Calculated properties

compound & space group & case & functional & calculated minimum direct energy gap [eV] \\
\hline
O8Si3W & C2, #5 & +2% uniaxial deformation along [001], cell otherwise fixed & HSE06@PBE & 2.766 \\
As3N5 & Imm2, #44 & biaxially strained by +2.4% in the (100) plane & DFT-LDA & 1.705 \\